Computed values

We ran r²SCAN+rVV10 on Ba2BiAs2 (Cmmm) and found that its 5p orbital population per Ba atom (occupied states) is 6.0, its band center ε_5p − EF of occupied Ba states is -13.85 eV, its 6s orbital population per Bi atom (occupied states) is 1.9, its band center ε_6s − EF of occupied Bi states is -10.39 eV, its 6p orbital population per Bi atom (occupied states) is 4.1 and its band center ε_6p − EF of occupied Bi states is -1.82 eV. We ran r²SCAN+rVV10 on C12H17ClN2OS (P-1) and found that its 2p orbital population per N atom (occupied states) is 3.6, its centre of gravity of the occupied N 2p states with respect to the top of the valence band is -6.03 eV, its 3p orbital population per S atom (occupied states) is 3.9, its centre of gravity of the occupied S 3p states with respect to the top of the valence band is -3.24 eV, its 3p orbital population per Cl atom (occupied states) is 5.7 and its centre of gravity of the occupied Cl 3p states with respect to the top of the valence band is -1.31 eV.